DFT results

[HISS] HfTi2NbN4 [P3m1]: theoretical band gap = 0.0 eV
[BEEF-vdW] MnBeGeSiAs4 [I-4]: mean atomic volume = 22 Å³ per atom
[r²SCAN+D3(BJ)] Mg2Al2S2Se3 [P-3m1], uniaxial strain ε = -3% along [1-100]: strain energy per atom = 5.994 meV/atom, tension-positive uniaxial stress = -2.915 GPa
[LDA] Sc2ZrTiAg8 [I4/mmm] (remark: doubtful: it includes the strain energy of another functional's geometry): formation energy per atom = -0.2 eV atom⁻¹
[r2SCAN] Sc3Tl2InS6 [C2/m]: hole eff. mass (directional harmonic avg.) = 0.323 m_e
[r2SCAN] Be2SSe [I-42d], under 15 GPa pressure: lattice parameter a = 4.802 angstrom, cell length c = 9.599 angstrom, density ρ = 3.873 g/cm3, mean nearest-neighbour distance = 2.054 angstrom, shortest center-to-vertex distance in the Se coordination polyhedron = 2.132 angstrom, maximum distance from Se to its first-shell neighbors = 2.132 angstrom
[OFR2] Sr4CaCdO6 [C2/m]: formation energy per atom = -2.6 eV atom⁻¹
[LDA] GeSi2 [Imma], uniaxial strain ε = -0.5% along [010]: mean atomic volume = 20 Å³ per atom
[vdW-DF-C09] Mg2CdZnSe2S2 [Cm]: theoretical band gap = 1.8 eV
[LDA] zinc blende gallium(III) antimonide: mean atomic volume = 28 Å³ per atom
[r2SCAN] LuMoO4Cl [P-1], (001) biaxial strain, ε = +2%: static dielectric constant κ = 10
[HSE06] CaPdGeSi2 [I4mm]: K0 = 94 GPa